formula & symmetry & system & theory & remark & result \\
\hline
NbMo5 & Cmmm & - & SevenNet-l3i5 (machine-learned potential) & - & VRH shear modulus G 42.32 GPa; aggregate Young's modulus Y (VRH) 120.2 GPa; ν_VRH 0.419; aggregate compressional wave velocity VP 5.594 km s⁻¹; shear sound speed (polycrystalline) 2.083 km s⁻¹; Debye temperature (elastic) 277.9 K \\
BiGaSb2S6 & R3m & lattice fixed to that of BiInSb2S6 & rVV10 & without LO-TO splitting & highest-frequency Γ mode without LO–TO splitting 265 cm-1 \\
TaV3C4 & Pm-3m & - & PET-MAD-S 1.6 (machine-learned potential) & - & V/N 9.6 Å3/atom \\
Ba2AgCuSb2 & P-6m2 & - & HSE06 & - & lowest q = 0 optical phonon frequency ν_opt (minus sign if imaginary) 58.37 cm-1 \\